Ba2MgThSe5 [Cmc21, no. 36] by r²SCAN+rVV10 -> field gradient Vzz (Mg) 1.86 ×10²¹ V/m², field gradient's asymmetry (Mg) 0.36, quadrupole coupling size (Mg) 8.94 MHz, highest NQR line (Mg) 2.62 MHz, field gradient Vzz (Th) 12.1 ×10²¹ V/m², field gradient's asymmetry (Th) 0.49